Calculated properties

| compound | case | functional | remark | result |
|---|---|---|---|---|
| a-In–Ga–Zn–O with cation ratio In:Ga:Zn = 5:1:6 | Zn atom (bonded to 3 O; to 4 O without the defect; 2.00 Å from the defect) at an O vacancy holding one H (charge -1; as H on metal; the missing O was bonded to 2 In and 2 Zn; nearest metals Zn at 2.0 Å, In at 2.0 Å, Zn at 2.2 Å, In at 2.4 Å and Zn at 3.1 Å) | r²SCAN | such values missed their lab check; a learned potential made the glass; it may ionize in a larger cell; metals trap two of the electrons, and in HSE06 such forms are almost never as stable as charge +1 | ⁶⁷Zn NMR quadrupolar coupling parameter C_Q -15.0 MHz; EFG asymmetry parameter η 0.61 |
| a-In–Ga–Zn–O with cation ratio In:Ga:Zn = 1:3:6 | Zn atom (neighbours O at 1.91, 1.96 and 2.02 Å; H at 1.67 Å; nearest metal Zn at 2.88 Å; 1.67 Å from the defect) at an O vacancy with one H 2.4 Å away (charge -1; as H on metal; the missing O was bonded to 2 In, 1 Ga and 1 Zn; the metals nearest to the vacant site are In at 1.7 Å, Ga at 1.9 Å, Zn at 2.3 Å, In at 2.6 Å and Zn at 3.4 Å) | r²SCAN | such values missed their lab check; a learned potential made the glass; it may ionize in a larger cell; metals trap two of the electrons, and in HSE06 such forms are almost never as stable as charge +1 | ⁶⁷Zn NMR quadrupolar coupling parameter C_Q -17.9 MHz; EFG asymmetry parameter η 0.38 |
| a-In-Zn-O (cation ratio In:Zn = 1:5) | Zn atom (bonded to 4 O; 3.43 Å from the defect) at an O vacancy holding two H (charge +2; as one H on metal and a hydroxyl; the missing O was bonded to 4 Zn; nearest metals Zn at 1.7 Å, Zn at 2.0 Å, Zn at 2.2 Å, Zn at 2.6 Å and In at 3.1 Å) | r²SCAN | such values missed their lab check; a learned potential made the glass; includes a lasting rearrangement of the glass | ⁶⁷Zn NMR quadrupolar coupling parameter C_Q 18.5 MHz; EFG asymmetry parameter η 0.64 |
| amorphous In-Ga-Zn oxide (In:Ga:Zn = 2:3:1) | Zn atom (bonded to 5 O; 2.60 Å from the defect) at an O vacancy holding two H (charge +2; as one H on metal and a hydroxyl; the missing O was bonded to 1 In and 2 Ga; nearest metals Ga at 1.9 Å, In at 2.1 Å, Ga at 2.5 Å, In at 3.1 Å and Ga at 3.5 Å) | LAK on r²SCAN geometries | such values missed their lab check; a learned potential made the glass | ⁶⁷Zn NMR quadrupolar coupling parameter C_Q -14.2 MHz |
| a-Ga-Zn-O (cation ratio Ga:Zn = 2:1) | Zn atom (bonded to 4 O at 1.92 to 2.01 Å), quenched, defect-free, sample ID 8 | r²SCAN with semicore states | such values missed their lab check; a learned potential made the glass | ⁶⁷Zn NMR quadrupolar coupling parameter C_Q 20.3 MHz |
| a-In-Zn-O (cation ratio In:Zn = 1:2) | Zn atom (bonded to 4 O at 1.90 to 2.25 Å), quenched, defect-free, sample ID 7 | LAK on r²SCAN geometries | such values missed their lab check; a learned potential made the glass | ⁶⁷Zn NMR quadrupolar coupling parameter C_Q 39.8 MHz |
| a-Ga-Zn-O (cation ratio Ga:Zn = 1:2) | Zn atom (bonded to 4 O; 3.92 Å from the defect) at an O vacancy (charge 0; the missing O was bonded to 1 Ga and 3 Zn; nearest metals Zn at 1.4 Å, Ga at 1.7 Å, Zn at 2.5 Å, Zn at 2.7 Å and Zn at 2.8 Å) | HSE06 on r²SCAN geometries | such values missed their lab check; a learned potential made the glass | ⁶⁷Zn NMR quadrupolar coupling parameter C_Q 30.8 MHz |
| a-In–Ga–Zn–O with cation ratio In:Ga:Zn = 1:1:4 | Zn atom (bonded to 5 O at 1.93 to 2.40 Å), quenched, defect-free, sample ID 5 | r²SCAN with semicore states | such values missed their lab check; a learned potential made the glass; the sign means little, as η is near 1 | ⁶⁷Zn NMR quadrupolar coupling parameter C_Q 22.1 MHz |
| a-Ga-Zn-O (cation ratio Ga:Zn = 1:5) | Zn atom (bonded to 4 O; 3.80 Å from the defect) at an O vacancy with one H 2.1 Å away (charge -1; as H on metal; the missing O was bonded to 1 Ga and 2 Zn; the metals nearest to the vacant site are Ga at 1.4 Å, Zn at 1.7 Å, Zn at 1.7 Å, Zn at 2.9 Å and Ga at 3.2 Å) | r²SCAN | such values missed their lab check; a learned potential made the glass; metals trap two of the electrons, and in HSE06 such forms are almost never as stable as charge +1 | ⁶⁷Zn NMR quadrupolar coupling parameter C_Q 19.7 MHz; EFG asymmetry parameter η 0.66 |
| a-In–Ga–Zn–O with cation ratio In:Ga:Zn = 2:1:3 | Zn atom (bonded to 4 O; 3.33 Å from the defect) at an O vacancy holding two H (charge 0; as two H on metals; the missing O was bonded to 4 In; nearest metals In at 2.2 Å, In at 2.3 Å, In at 2.4 Å, In at 2.8 Å and Zn at 3.0 Å) | r²SCAN | such values missed their lab check; a learned potential made the glass | ⁶⁷Zn NMR quadrupolar coupling parameter C_Q 19.1 MHz; EFG asymmetry parameter η 0.75 |
| a-In-Zn-O (cation ratio In:Zn = 1:3) | Zn atom (bonded to 4 O at 1.92 to 2.00 Å), quenched, defect-free, sample ID 5 | r²SCAN with semicore states | such values missed their lab check; a learned potential made the glass | ⁶⁷Zn NMR quadrupolar coupling parameter C_Q -15.3 MHz |
| a-In–Ga–Zn–O with cation ratio In:Ga:Zn = 2:1:2 | Zn atom (bonded to 5 O; to 4 O without the defect; 3.53 Å from the defect) at an O vacancy (charge +2; the missing O was bonded to 1 In, 1 Ga and 1 Zn; nearest metals Ga at 1.9 Å, Zn at 2.0 Å, In at 2.6 Å, Ga at 3.3 Å and Ga at 3.3 Å) | HSE06 on r²SCAN geometries | such values missed their lab check; a learned potential made the glass; includes a lasting rearrangement of the glass | ⁶⁷Zn NMR quadrupolar coupling parameter C_Q -10.4 MHz |
| amorphous In-Ga-Zn oxide (In:Ga:Zn = 1:2:1) | Zn atom (bonded to 4 O; 2.83 Å from the defect) at interstitial H (charge -1; as a hydroxyl; nearest metals Zn at 2.3 Å, Zn at 2.4 Å, Ga at 2.6 Å, Zn at 2.8 Å and Ga at 3.1 Å) | r²SCAN | such values missed their lab check; a learned potential made the glass; metals trap two of the electrons, and in HSE06 such forms are almost never as stable as charge +1 | ⁶⁷Zn NMR quadrupolar coupling parameter C_Q 20.2 MHz; EFG asymmetry parameter η 0.30 |
| amorphous In-Zn oxide (In:Zn = 2:1) | Zn atom (bonded to 5 O; 3.32 Å from the defect) at interstitial H (charge -1; as a hydroxyl; nearest metals In at 2.2 Å, In at 2.5 Å, Zn at 2.5 Å, In at 2.9 Å and Zn at 3.2 Å) | HSE06 on r²SCAN geometries | such values missed their lab check; a learned potential made the glass; it may ionize in a larger cell; metals trap two of the electrons, and in HSE06 such forms are almost never as stable as charge +1 | ⁶⁷Zn NMR quadrupolar coupling parameter C_Q -17.6 MHz |
| a-InGaZnO₄ obtained at a quenching rate of 270 K ps⁻¹ | Zn atom (bonded to 4 O; 2.34 Å from the defect) at interstitial H (charge -1; as a hydroxyl; nearest metals Zn at 2.3 Å, Zn at 2.4 Å, In at 3.0 Å, Ga at 3.0 Å and In at 3.0 Å) | r²SCAN | such values missed their lab check; a learned potential made the glass; metals trap two of the electrons, and in HSE06 such forms are almost never as stable as charge +1 | ⁶⁷Zn NMR quadrupolar coupling parameter C_Q 21.6 MHz; EFG asymmetry parameter η 0.40 |
| a-In–Ga–Zn–O with cation ratio In:Ga:Zn = 3:2:1 | Zn atom (bonded to 5 O; 2.82 Å from the defect) at an O vacancy holding one H (charge +1; as H on metal; the missing O was bonded to 2 In, 1 Ga and 1 Zn; nearest metals In at 2.0 Å, In at 2.1 Å, Ga at 2.7 Å, Zn at 2.9 Å and Zn at 3.0 Å) | LAK on r²SCAN geometries | such values missed their lab check; a learned potential made the glass | ⁶⁷Zn NMR quadrupolar coupling parameter C_Q 29.5 MHz |